Computed values

Formula, Case, Theory, Remark, "Core-level Hf 4f7/2 binding energy (from the vacuum level of the adsorbate-free surface, calibrated to one measured line) [eV]"
"hydroxylated monoclinic HfO2(-111), with 2.3 terminal OH and 2.3 bridging OH per nm²", "surface Hf atom (bonded to 6 O, and to N of the adsorbate; 1.5 Å below the adsorbate-free surface's top heavy atom; one of 2 alike) beside intact adsorbed W(NtBu)2(NMe2)2, coverage 0.57 per nm²", HSE06 ΔSCF on r²SCAN+rVV10 geometries, "its lab check passed, but had no case like this; its calibration, in a metal, may not carry over; at best metastable, as a reacted form is lower; less sure for a transition metal in a compound", 21.25